First-principles data

With HLE17, we obtain for a (001) film of ScAlN2 (about 8 Å thick ({100} on the underlying cubic axes), with Ga for the outermost Sc) a theoretical direct gap E_g,dir of 1.610 eV.
Calculations on a neutral Ga-on-In antisite (site 1 of 3) in In3Ga4As7 [P1] (28-atom cell) with HSE06 yield a theoretical maximum gap around the Fermi energy of 0.719 eV and a theoretical energy separation between the highest filled and lowest empty states of 0.719 eV.
Calculations on MgCe6Sn [No. 123] with MS0 yield a net spin moment of 1.02 μ_B/atom.
Calculations on LuH2Br [No. 166] with rVV10 (remark: without LO-TO splitting) yield a highest phonon wavenumber at q = 0 (without LO–TO splitting) of 1265 cm-1.
With PET-OMat-S (machine-learned potential), we obtain for the point defect v_Na^0 in Cs2NaMnH6 [No. 164] (vs. pure elements, 60 atoms/cell) an E_f of 0.68 eV.
Calculations on the point defect v_K^0 (10-fold site) in K4W2OCl10 [No. 139] (vs. pure elements, 34 atoms/cell) with PET-OMAD-S (machine-learned potential) yield an E_f of 2.47 eV.
With r2SCAN+D3(BJ), we obtain for the point defect S_O (6-fold site) in tetragonal strontium titanate (sublattice concentration 1/24) a substitution energy of 4.41 eV.
Calculations on HfZrCS [No. 160] with r2SCAN+rVV10 yield a V/N of 15.1 A^3/atom.
With LDA, we obtain for a Cd2HgS2Te(1 0 0) slab [No. 119] (film 6.5 angstroms in thickness) an ionization potential of 5.48 eV.
With HSE06, we obtain for the (1 0 0) surface plane of BiPO4 (bismuth phosphate) [No. 63] (film 7.0 angstroms in thickness) a theoretical direct gap E_g,dir of 5.724 eV.
Calculations on an Y4CSn2(1 0 0) slab [No. 139] (film 9.5 angstroms in thickness) with r²SCAN yield a workfunction of 3.20 eV.
With N12-SX, we obtain for 2H delafossite copper aluminum oxide a theoretical direct gap E_g,dir of 3.652 eV.
Calculations on the point defect C_As (3-fold site) in As2Se3 (arsenic triselenide) [No. 12] (sublattice concentration 1/12) with HSE06 (remark: doubtful: it includes the strain energy of another functional's geometry) yield a substitution energy of 3.45 eV.
Calculations on Zr2TiSn2Se10 [C2/m] with rVV10 yield an average DOS within approximately ±0.4 eV of the Fermi level of 0.231 states/eV per atom.
Calculations on the point defect Br_Si in hexagonal chromium disilicide (sublattice concentration 1/18) with PBEsol (remark: doubtful: the moment doesn't fit the electron count, so bands are partly filled on this k-mesh) yield a total spin moment m_s of the cell of 1.148 Bohr magnetons and a maximum spin magnetic moment on a single atom of 0.282 Bohr magnetons.
Calculations on an YbZn2As2(11-20) slab [No. 164] (film 4.1 angstroms in thickness) with r2SCAN+SOC yield an ionization potential of 3.44 eV.
With r2SCAN+SOC, we obtain for the point defect La_Ba in cubic perovskite BaMoO3 (sublattice concentration 1/8) an average DOS within approximately ±0.4 eV of the Fermi level of 0.404 states/eV per atom.
With PBEsol, we obtain for Pb2CdSn3S6 [No. 2] a lattice parameter a of 4.098 Å, a lattice constant b of 8.187 Å and a length of lattice vector c of 9.099 Å.
With r²SCAN, we obtain for the point defect Co_i^0 in SrCo2Ga3 [No. 63] (24-atom supercell) a largest host-atom relaxation distance of 1.133 Å.
Calculations on the (11-20) surface of RbNaPb2As2 [P3m1] (6.4 Å film) with MACE-MPA-0 (machine-learned potential) yield a surface energy σ of 0.29 J/m².
With PBEsol, we obtain for the point defect Ga_Au (8-fold site) in Sr3Au9Ag2 [No. 12] (sublattice concentration 1/18) an average DOS within approximately ±0.4 eV of the Fermi level of 0.323 states/eV per atom.
Calculations on the point defect Zn_Al in Pt4Pd3Al [No. 12] (sublattice concentration 1/4) with PBEsol yield a substitution energy of 1.49 eV.
With PBEsol, we obtain for the point defect Sr_Mo in A15 trimolybdenum silicide (sublattice concentration 1/24) a substitution energy of 4.75 eV.
With HSE06, we obtain for a LaRhIn(10-10) slab [No. 189] (film 19.6 angstroms in thickness) (remark: doubtful: it includes the strain energy of another functional's geometry) a surface energy σ of 1.02 J/m².